RbKTl₂Au₄Te₄ (space group C2/m)
functional: SevenNet-l3i5 (machine-learned potential)
remark: without LO-TO splitting
highest phonon wavenumber at q = 0 (without LO–TO splitting): 156 cm⁻¹

Hf₂SSeTe₂ (space group Imm2)
functional: DFT-PBEsol
average volume per atom: 27.4 A^3/atom

Ti₄Fe (space group I4/m)
functional: DFT-PBEsol
lowest zone-center optical phonon frequency (negative if imaginary): 93.11 cm⁻¹

LiFeF₆ (space group R3̄)
functional: PET-OMat-S (machine-learned potential)
remark: without LO-TO splitting
highest phonon wavenumber at q = 0 (without LO–TO splitting): 609 cm⁻¹

LaTiIr₂Ga (space group I4̄m2)
functional: PET-MAD-S 1.6 (machine-learned potential)
modulus of rigidity (Hill average): 26.24 GPa
Hill-averaged Young's modulus: 73.66 GPa
elastic constant C11: 149.5 GPa
elastic constant C12: 106.2 GPa
elastic constant C13: 115.9 GPa
elastic constant C33: 180.9 GPa

In₄N₃P (space group P3m1)
functional: PET-OMat-S (machine-learned potential)
formation energy per atom: 0.08 eV/atom

SrYAgSe3 (space group Cmcm)
functional: DFT-r2SCAN
average volume per atom: 25.8 A^3/atom

Ag₂AsGaO₄ (space group P3̄m1)
functional: DFT-r2SCAN
average volume per atom: 13.0 A^3/atom